Calculated properties

Q: What does r2SCAN+rVV10 give for the band of the O-C stretch of CH3 bonded to O (mixed with the Si-O stretch of O bonded to C and Si; 2 modes per cell) at the reacting site after the step Si-H* + SiPh(OMe)3 → Si-SiPh(OMe)2* + MeOH on Si(100)-(2×1) with the dangling bond of each dimer atom saturated by H (1.2 nm² per periodic cell) (remark: not checked against measurements; the product may have lower forms)?
A: The IR intensity per cell with the field normal to the surface is 38 km/mol.

Q: What does r2SCAN+rVV10 give for the band of the antisymmetric C-H stretch of CH3 bonded to Si (10 modes per cell) at the reacting site after the step O-H* + SiMe3(NMe2) → O-SiMe3* + HNMe2 on α-cristobalite SiO2(101) with 2.4 OSiMe3 and 2.4 OH per nm² (1.6 nm² cell) (remark: not checked against measurements; one of several forms of this termination; the product may have lower forms)?
A: The IR intensity per cell with the field normal to the surface is 14 km/mol.

Q: What does r2SCAN+rVV10 give for the band of the umbrella of CH3 bonded to N (2 modes per cell) at the reacting site before the step N-Hf(NH2)(NEtMe)2* + NH3 → N-Hf(NH2)2(NEtMe)* + HNEtMe (earlier: Hf(NEtMe)4 binds at N-H and loses NEtMe as HNEtMe, then NH3 replaces the grafted group's NEtMe with NH2, releasing HNEtMe) on β-Si3N4(0001) with 6.0 NH2 and 6.0 NH per nm² (1.5 nm² cell) (remark: not checked against measurements)?
A: The IR intensity per cell with the field normal to the surface is 0.4 km/mol.

Task: estimate the r2SCAN+rVV10 result for the band of the torsion of OH bonded to Ga (one mode per cell) at the reacting site after the step O-H* + AlMe3 → O-AlMe2* + CH4 on a-InGaZnO4 with 6.9 surface OH sites per nm² (1.2 nm² per periodic cell) (remark: not checked against measurements; one small patch, and a learned potential made the glass; the product may have lower forms).
Answer: IR intensity per cell with the field normal to the surface 17 km/mol